| crystal | functional | remark | ΔE‡ for passage through the sheet, relative to the landing site [eV] |
|---|---|---|---|
| one Ga atom on free-standing pristine monolayer 1T-SnS2 | r2SCAN+rVV10 | not checked against measurements; a trap on the path costs more to leave | 3.00 |